DFT results

VMnGa (I4mm) (at the lattice parameters of VMnAl) was studied in SCAN+rVV10, where its average DOS within approximately ±0.2 eV of the Fermi level equals 0.934 states/eV per atom and its Fermi velocity averaged over the Fermi surface equals 2.486 10⁵ m/s. Si5C3 (R3m) (ε_[0001] = +1%, uniaxial) was studied in HSE12s, where its average DOS within approximately ±0.2 eV of the Fermi level equals 0.151 states/eV per atom.